{"formula": "MgZrAuAg", "sg": "F4̄3m", "case": "neutral antisite Ag on the Mg sublattice, cell size N_atoms = 32", "xc": "OFR2", "density of states within about 0.4 eV of the Fermi level [states/eV per atom]": 0.513}
{"formula": "Ga5Al2N7", "sg": "Imm2", "xc": "LDA", "computed widest gap near the Fermi level [eV]": 2.184, "computed gap between filled and empty levels [eV]": 2.184}
{"formula": "ZnO (zinc oxide)", "sg": "R3m", "case": "(112̄0) surface plane, 9.7 Å slab", "xc": "PBEsol", "surface energy [J/m2]": 1.04}
{"formula": "Hf₅ZrC₂N₄", "sg": "P3̄m1", "case": "neutral vacant Hf site (site 2 of 3), 36-site supercell, all Δμ = 0 relative to the elemental phases", "xc": "r²SCAN-L", "remark": "doubtful: it includes the strain energy of another functional's geometry", "formation energy [eV]": 1.60}
{"formula": "CdHg₃Zn₂S₆", "sg": "P3m1", "xc": "SevenNet-l3i5 (machine-learned potential)", "elastic constant C44 [GPa]": 14.73, "Poisson's ratio (Hill average)": 0.364}
{"formula": "Ba2IrNiZn6", "sg": "R-3m", "case": "(11-20) surface, 9.9 Å film", "xc": "LDA", "density of states within about 0.2 eV of the Fermi level [states/eV per atom]": 0.452}
{"formula": "Cs2RbFeF6", "sg": "Fm-3m", "case": "(110) surface, 6.5 Å film", "xc": "HSE06", "ionization potential [eV]": 7.11}
{"formula": "Sc2InS", "case": "(11-20) film, about 9 Å thick (on the ordered crystal's own axes)", "xc": "HSE06", "work function [eV]": 2.81}
{"formula": "Hf₃TaS₂Te₆", "sg": "P2/m", "xc": "LDA", "volume [Å³/atom]": 25.8}
{"formula": "Ba₃SiO₅ (tribarium silicate)", "sg": "I4/mcm", "case": "Br-on-O substitution (next to 6 Ba), 1 out of 20", "xc": "r²SCAN+rVV10", "net spin moment of the cell [μB]": 1, "largest spin moment on one atom [μB]": 0.046}
{"formula": "Au₅Ag", "sg": "P4/mmm", "case": "neutral vacant Au site (site 2 of 3), cell size N_atoms = 24", "xc": "r2SCAN", "mean outward shift of the defect site's first shell of neighbours [Å]": -0.044, "largest shift of a host atom [Å]": 0.071}
{"formula": "Ca₃TaN₃(001) surface", "sg": "Cmcm", "case": "7.6 Å slab", "xc": "r2SCAN", "ionization potential [eV]": 3.24}
{"formula": "NiCu₅(101̄0) surface", "sg": "P3̄m1", "case": "6.5 Å slab", "xc": "r²SCAN+rVV10", "density of states within about 0.2 eV of the Fermi level [states/eV per atom]": 0.457, "spin polarisation near the Fermi level [%]": -23.63, "largest spin moment on one atom [μB]": 0.617}
{"formula": "IrPt", "sg": "P4/nmm", "case": "neutral vacant Pt site, Pt-rich limit, 32-atom supercell", "xc": "MS-PBEl", "remark": "doubtful: it includes the strain energy of another functional's geometry", "formation energy [eV]": 1.54}
{"formula": "Zr₃PdZn₂(101) surface", "sg": "P4/mmm", "case": "12.5 Å slab", "xc": "HSE06", "work function [eV]": 3.89}
{"formula": "MnAlSi(100) surface", "sg": "P4/nmm", "case": "9.5 Å slab", "xc": "optB86b-vdW", "magnetic moment [μB/atom]": 0.64}
{"formula": "CaAl₂O₄ (monocalcium aluminate)", "sg": "P2₁/m", "xc": "HISS", "computed widest gap near the Fermi level [eV]": 7.841, "computed gap between filled and empty levels [eV]": 7.841}
{"formula": "GdCoSi3", "sg": "I4mm", "case": "(100) surface, 4.0 Å film", "xc": "r2SCAN", "work function [eV]": 4.20}
{"formula": "BaSnO₃ (barium stannate)", "sg": "P4/mmm", "case": "neutral vacant O site (site 1 of 2), biaxial ε∥ = -3% on (001), 30 atoms/cell", "xc": "HSE06@PBE", "computed widest gap near the Fermi level [eV]": 1.795, "computed gap between filled and empty levels [eV]": 1.795, "measured": "undoped BaSnO3 (Pm-3m): band gap = 3.0 eV"}
{"formula": "MgRuO₄", "case": "(001)-cut slab, thickness ≈ 8 Å, indexed as {101} in the underlying tetragonal cell, S substituted for the outermost O", "xc": "r2SCAN", "density of states within about 0.2 eV of the Fermi level [states/eV per atom]": 0.364, "spin polarisation near the Fermi level [%]": 48.95, "largest spin moment on one atom [μB]": 1.210}
{"formula": "In₅NAs₃Sb", "sg": "R3m", "case": "Te-on-Sb substitution, 1 out of 4", "xc": "r2SCAN", "density of states within about 0.4 eV of the Fermi level [states/eV per atom]": 0.071}
{"formula": "HfMn₅O₆", "sg": "P6̄", "xc": "HSE06", "remark": "not the ground state", "magnetic moment [μB/atom]": 1.93}
{"formula": "In₃GaPAs₃(112̄0) surface", "sg": "P3m1", "case": "10.5 Å slab", "xc": "HSE06", "electron affinity [eV]": 3.84}
{"formula": "Sr₆S₅Se(010) surface", "sg": "C2/m", "case": "6.4 Å slab", "xc": "v2-sregTM", "electron affinity [eV]": 2.43}